Task: estimate the r2SCAN meta-GGA result for cubic ordered Ba$_{0.5}$Sr$_{0.5}$Mg(100) surface (space group Fm$\bar{3}$m) (terminated by a half-occupied layer of Mg over BaSr).
Answer: surface energy 0.59 J/m2